## In2GaSb2Bi (Cm, monoclinic)
DFT (LDA) results
remark: doubtful: it includes the strain energy of another functional's geometry
E_form: 0.0 eV per atom